According to r2SCAN, TiTa3Si2 (space group F222) has a ΔE$_f$ of -0.64 eV/atom.
According to PBE0, monoclinic Ca$_{16}$BiSi$_7$O$_{31}$F (space group Pm, monoclinic) has a ΔE$_f$ of -3.09 eV/atom.
According to r2SCAN, orthorhombic Pt$_2$AgAu$_3$ (space group Amm2, orthorhombic) has a ΔE$_f$ of 0.03 eV/atom.
At the r2SCAN+rVV10 level, tetragonal PdB$_2$O$_4$ (space group I-42d, tetragonal) shows a ΔE$_f$ of -2.03 eV/atom.
According to r2SCAN, monoclinic NaW$_2$Si$_5$P$_7$ (space group P2/m, monoclinic) has a ΔE$_f$ of -0.27 eV/atom.
At the r2SCAN level, tetragonal Cu$_5$Au$_3$Te (space group P4/nmm, tetragonal) shows a ΔE$_f$ of -0.03 eV/atom.
According to r2SCAN+rVV10, SiBAsO6 (space group P212121) has a ΔE$_f$ of -2.22 eV/atom.
At the r2SCAN level, triclinic Ga$_6$AlTcSi$_8$O$_{28}$ (space group P1, triclinic) shows a ΔE$_f$ of -2.56 eV/atom.